Calculated properties

## ordered Hg$_{0.5}$Zn$_{0.5}$S [Cm, no. 8], (010) in-plane biaxial strain of -1.5%
r²SCAN results
average volume per atom: 22.3 A^3/atom

## Ti$_4$CoAlN$_2$ [P$\bar{6}$m2, no. 187], under uniaxial strain of -1.5% in the [0001] direction
PET-OMAD-S (machine-learned potential) results
average volume per atom: 11.9 A^3/atom

## Al$_2$BN$_3$ [P6$_3$mc, no. 186], under 12 GPa
GGA-PBEsol results
average volume per atom: 8.6 A^3/atom

## Zn$_7$S$_2$Se$_5$ [R3m, no. 160]
GGA-PBE results
average volume per atom: 22.6 A^3/atom